thermal ALD of Ru on Ru(0001) from Ru(PhEt)(chd), then chd, doses: 10 Pa for 2 s then 100 Pa for 10 s, with 5 s purges, PhEt: ethylbenzene, chd: 1,3-cyclohexadiene by a mean-field microkinetic model on rev-vdW-DF2 (worse than guessing on published processes) (remark: this model missed its lab check; the model has no sink for the precursor's carbon, so any that stays limits growth; no sign that the precursor is stable; rests on which adsorbates are assumed to crowd each other; the precursor may go on decomposing, so the real window may end far lower; the film may be impure; by-products leave only because the model's crowding weakens their binding; near this end, a gap in growth may be false, as a full layer can jam in the model) => upper bound of the ALD temperature window, 50–400 °C scan 75 °C
RhAl(001)/PbTiO₃(001)/RhAl(001) capacitor (P4mm film, Rh-terminated electrodes) under short-circuit boundary conditions, 16 cation planes thick, ending in TiO2 below and PbO above, CsCl-type RhAl strained to fit the film, abrupt single-domain model, polarized toward the top interface by LDA on r2SCAN+rVV10 geometries (remark: not checked against measurements; the electrode is strained by up to 7.8%) => E_z in the film (+z along the out-of-plane polarization) -0.9 MV/cm